Simulation summary

At the optB88-vdW level, V₅Mo₃ (Pmm2) shows a density of states within about 0.2 eV of the Fermi energy of 0.984 states/eV per atom.

According to DFT-PBEsol, Ni₂Si (P6̄2m) has a density of states within about 0.2 eV of the Fermi energy of 0.401 states/eV per atom.

At the DFT-PBEsol level, Sb₄AlNAs₄ (I4̄) (-0.5% uniaxial strain along [110]) shows a density of states within about 0.2 eV of the Fermi energy of 0.203 states/eV per atom, a total energy per atom referenced to zero strain of 0.068 meV/atom and a tension-positive uniaxial stress of -0.164 GPa.

At the r²SCAN+SOC level, ZrCuAg (I4mm) (on the lattice of ZrPdAg) shows a density of states within about 0.2 eV of the Fermi energy of 0.521 states/eV per atom and a ⟨vF⟩ of 2.260 10⁵ m/s.

According to DFT-PBEsol, PbGe₃ (Cmcm) has a density of states within about 0.2 eV of the Fermi energy of 0.107 states/eV per atom, a Hill-averaged shear modulus GH of 28.34 GPa, an aggregate Young's modulus Y (VRH) of 71.71 GPa, a VRH Poisson's ratio of 0.265, a polycrystalline longitudinal elastic wave velocity vl of 3.688 km s⁻¹ and a transverse sound velocity vt of the polycrystalline aggregate of 2.084 km s⁻¹.

According to OFR2, TiNi₂Sn (Fm3̄m) has a density of states within about 0.2 eV of the Fermi energy of 0.640 states/eV per atom and a ⟨vF⟩ of 3.247 10⁵ m/s.

At the DFT-HSE06 level, Ba₂IrO₄ (I4/mmm) (+1% biaxial strain in the (110) plane) shows a density of states within about 0.2 eV of the Fermi energy of 0.399 states/eV per atom, a total energy per atom referenced to zero strain of 1.943 meV/atom and a mean in-plane normal stress in the tension-positive convention of 1.995 GPa.

At the DFT-HSE06 level, MnGa (Cmcm) shows a density of states within about 0.2 eV of the Fermi energy of 0.435 states/eV per atom, a near-EF spin polarization of -45.22 % and a maximum spin magnetic moment on a single atom of 4.064 μB.

At the r²SCAN+SOC level, Ti₂AgCuAl₂ (P6̄m2) shows a density of states within about 0.2 eV of the Fermi energy of 0.911 states/eV per atom.

According to revTPSS, BaScSn (P4/nmm) has a density of states within about 0.2 eV of the Fermi energy of 1.278 states/eV per atom.

According to DFT-HSE06, CrAs₂ (C2/m) (+4.5% uniaxial strain along [001], other dimensions held) has a density of states within about 0.2 eV of the Fermi energy of 0.098 states/eV per atom, a total energy per atom referenced to zero strain of 25.14 meV/atom and a tension-positive uniaxial stress of 11.75 GPa.

According to HSEsol, Au₂In (I4/mcm) has a density of states within about 0.2 eV of the Fermi energy of 0.243 states/eV per atom.

At the DFT-r2SCAN level, NbTiAl (Imma) (on the lattice of NbVAl) shows a density of states within about 0.2 eV of the Fermi energy of 0.857 states/eV per atom, an isotropically averaged Drude plasma energy of 3.991 eV and a mean ρ0 × λ over crystal directions of 11.29 10⁻¹⁶ Ω m².

At the OFR2 level, YPd₂Al (P6₃/mmc) (at 3 GPa) shows a density of states within about 0.2 eV of the Fermi energy of 0.559 states/eV per atom.

At the r²SCAN+SOC level, CuAuSn (I4/mmm) (+1.5% biaxial strain in the (001) plane, other dimensions held) shows a density of states within about 0.2 eV of the Fermi energy of 0.295 states/eV per atom, a total energy per atom referenced to zero strain of 5.238 meV/atom and a mean in-plane normal stress in the tension-positive convention of 2.897 GPa.

At the r²SCAN-L level, SrAg₃Ga (I4mm) shows a density of states within about 0.2 eV of the Fermi energy of 0.481 states/eV per atom.

At the N12 level, Y₂ZrP₃ (I4/mmm) (+1% biaxial strain in the (001) plane) shows a density of states within about 0.2 eV of the Fermi energy of 0.253 states/eV per atom, a total energy per atom referenced to zero strain of 3.407 meV/atom and a mean in-plane normal stress in the tension-positive convention of 2.887 GPa.

According to PBEsol+SOC, Ca2Au4ZnGaIn2 (C222) has a density of states within about 0.2 eV of the Fermi energy of 0.468 states/eV per atom.

According to DFT-r2SCAN, CaMgYZn (P4mm) (remark: doubtful) has a density of states within about 0.2 eV of the Fermi energy of 0.722 states/eV per atom.

At the r²SCAN+SOC level, LaY3 (P-6m2) (on the lattice of LaSc3) shows a density of states within about 0.2 eV of the Fermi energy of 1.481 states/eV per atom and a ⟨vF⟩ of 2.650 10⁵ m/s.

According to DFT-PBEsol, Zr₂CO (R3̄m) (at 2 GPa) has a density of states within about 0.2 eV of the Fermi energy of 0.295 states/eV per atom, a ⟨vF⟩ of 6.775 10⁵ m/s, an isotropically averaged Drude plasma energy of 6.069 eV, a free-carrier plasma energy in the ab plane of 6.864 eV, an intraband plasma frequency ωp (E ∥ c) of 4.034 eV and a mean ρ0 × λ over crystal directions of 11.33 10⁻¹⁶ Ω m².

According to LAK, Mn₂CoGa (F4̄3m) (+0.8% biaxial strain in the (111) plane) has a density of states within about 0.2 eV of the Fermi energy of 0.532 states/eV per atom, a ⟨vF⟩ of 3.810 10⁵ m/s, a near-EF spin polarization of -27.04 % and a maximum spin magnetic moment on a single atom of 3.660 μB.

At the optB86b-vdW level, TiTa₂Nb₃ (P4/mmm) (-3% uniaxial strain along [110]) shows a density of states within about 0.2 eV of the Fermi energy of 1.673 states/eV per atom.

At the DFT (LDA) level, V₃W₅ (Im3̄m) (on the lattice of Nb3W5) shows a density of states within about 0.2 eV of the Fermi energy of 0.627 states/eV per atom.